transition-state theory on HSE06-D3(BJ)//r2SCAN+rVV10 with a ωB97M-V cluster correction run on Si0.5Ge0.5(100)-(2×1), with one Cl on each dimer atom, etch step (*Ge)(*Si)SiCl2 → the surface without it + SiCl2(g) (SiCl2 leaving; once the site has reacted with 1 HCl), 1.22 nm² cell (remark: r2SCAN+rVV10 missed its lab check on barriers; a lower path may exist; includes the strain of a crowded layer; one random arrangement of the alloy; the products lie above the transition state; the saddle may be that of another motion) finished: decimal logarithm of the rate constant for surmounting the barrier (s⁻¹) at T = 25 °C = -27.5, decimal logarithm of the rate constant for surmounting the barrier (s⁻¹) at T = 250 °C = -9.8, decimal logarithm of the rate constant for surmounting the barrier (s⁻¹) at T = 600 °C = -0.3
rev-vdW-DF2//r2SCAN+rVV10 run on otherwise unpassivated Ge(001)-(2×1), reaction SiH2* → SiH* + H* (decomposition of an adsorbed fragment; the group's H moves to a surface Ge atom that is two bonds from its site) bridging the two atoms of one dimer (Ge and Ge), slab model with a 2.56 nm² lateral cell (remark: not checked against measurements) finished: reaction energy = 0.23 eV
rev-vdW-DF2//r2SCAN+rVV10 run on Ru(0001) carrying one adatom, reaction Ru* + 4 CO(g) → Ru(CO)4(g) at the added Ru atom (originally bonded to 3 Ru), periodic surface cell, 1.57 nm² in area (remark: not checked against measurements; its electronic state is in doubt) finished: overall reaction energy, normalized per atom removed = -3.71 eV
HSE06 hybrid DFT run on zinc-blende AlP, Al-site Ga (Ga_Al), charge state q = 0 finished: isotropic on-site force constant of Ga = 10.5 eV/Å²
optB88-vdW//rev-vdW-DF2 run on reaction 3 MoO2Br2(g) + 4 H2(g) → Mo(s) + 2 MoOBr3(g) + 4 H2O(g) (remark: this method missed its lab check, putting depositions too far uphill) finished: ΔE_el for the reaction = 0.86 eV, reaction free energy at 200 °C with each gas at 1 bar = 1.70 eV, reaction free energy at 300 °C with each gas at 1 bar = 1.72 eV, reaction free energy at 400 °C with each gas at 1 bar = 1.75 eV
r2SCAN meta-GGA run on beta-Si3N4 (P63/m), interstitial C, charge -1, Cs symmetry, atom: the defect's C, with 1 N and 3 Si as neighbours finished: on-site force constant along the stiffest axis (all other atoms fixed) = 35.9 eV/Å², on-site force constant along the intermediate principal axis (all other atoms fixed) = 29.7 eV/Å², smallest eigenvalue of the on-site force-constant matrix with all other atoms held fixed = 21.6 eV/Å²
DFT (PBEsol) run on polar orthorhombic (Pca21) Hf0.5Zr0.5O2 with Si on 6.25% of the cation sites, stress-free, one quasi-random Hf15Zr15Si2O64 cell, single domain, axis 1 the long one and 3 along the polarization as counted from fluorite (remark: not checked against measurements) finished: piezoelectric constant e33 = -1.71 C/m², piezoelectric constant e31 = -2.01 C/m², piezoelectric constant e32 = -1.59 C/m², piezoelectric constant e15 = -0.38 C/m², piezoelectric constant e24 = 0.80 C/m²
HSE06 ΔSCF on r2SCAN geometries run on alpha-quartz SiO₂, complex formed by Si-site Al and O-site S (Al_Si–S_O), charge -1, atom: S with 1 Si at 2.03 Å and 1 Al at 2.21 Å, part of the defect (remark: such values missed their lab check, which had only other elements) finished: S 2p core-level shift with respect to S_O in the 0 charge state = -1.81 eV
r2SCAN-D4/SMD//B3LYP-D4 run on the aqueous cleavage of the Si-Si bond of Si(OH)-Si under the dimer of a nine-atom cage cut from Si(100) and capped with H (a cluster model of silicon) by HF2⁻, 3 further explicit waters, etchant at 1 mol/L, associative path (remark: this method missed its lab check) finished: Gibbs free energy of the product complex relative to the separated reactants at 25 °C = -68.3 kJ mol⁻¹
PBEsol ΔSCF on r2SCAN+rVV10 geometries run on bare Cu(111), C atom (bonded to 3 H and C; one of 3 alike) of intact adsorbed tBuCOOH, coverage 1.14 per nm² (remark: not checked against measurements; the hole is probably overscreened in this small cell) finished: core-level C 1s binding-energy shift (relative to C bonded to 3 H and C in gaseous tBuCOOH, after adding the adsorbate-free surface's work function) = -0.79 eV
r2SCAN+rVV10//rev-vdW-DF2 run on ligand detachment step on RuAl(100) with Al termination (Ru(CH₂C(CH)CH₂)(CO)₃* → Ru(CO)₃* + CH₂C(CH)CH₂*) (remark: the same calculation in rev-vdW-DF2 missed its lab check) finished: barrier height from the adsorbed reactant to the transition state = 0.50 eV
HISS run on V_O defect in the interface region of a-ZrO₂ on a-SiO₂, at a depth of 5.6 Å in amorphous ZrO₂ from interface 1, 3-fold coordinated by Zr (remark: one site in one model; the glass itself may hold the carrier; the same calculation in HSE06 missed its lab check) finished: thermodynamic transition level ε(+1/0) relative to the valence band maximum of amorphous ZrO₂ = 5.09 eV
r2SCAN with semicore states run on amorphous Ga₂O₃ (a-Ga₂O₃), Ga atom (bonded to 5 O at 1.85 to 2.15 Å), pristine, quenched model 1 (remark: such values missed their lab check; a learned potential made the glass) finished: ⁷¹Ga C_Q = 18.1 MHz
optB88-vdW//r2SCAN+rVV10 run on non-crystalline HfO₂ with 6.7 surface OH groups per square nanometer, bis(dimethylamino)dimethylsilane adsorbed, 1.19 nm² of surface per supercell (remark: not checked against measurements; one patch of a glass that a learned potential made) finished: adsorption energy for molecular (undissociated) adsorption, negative if favourable = -1.27 eV
r2SCAN-D4//ωB97X-D3(BJ) run on gas-phase dissociative electron attachment e⁻ + Mn(allyl)2 → Mn(allyl)⁻ + allyl (remark: not checked against measurements; a ground state's spin is unsure) finished: E_th (thermochemical, 0 K) = 1.85 eV
r2SCAN with half a core hole run on low-density a-InGaZnO₄ (ρ = 4.75 g/cm³), O atom (neighbours Ga at 2.03 Å (which has 5 O), In at 2.09 Å (5 O), In at 2.16 Å (4 O), Zn at 2.21 Å (4 O)), defect-free quenched configuration #1, spectral broadening 1 eV, measured ZnO peak used as the energy calibration standard (remark: such values missed their lab check; a learned potential made the glass) finished: O K-edge absorption onset at a cross section of 0.25 Mb = 531.70 eV, intensity-weighted mean energy of the O K-edge absorption (528–548 eV) = 538.56 eV, E_peak (O K-edge XAS, peak 1 of 4) = 534.4 eV, O K-edge NEXAFS peak energy (2nd peak out of 4) = 536.4 eV, O K-edge XAS peak energy E_peak (3rd of 4) = 540.3 eV, O K-edge NEXAFS peak position (4th of 4) = 545.3 eV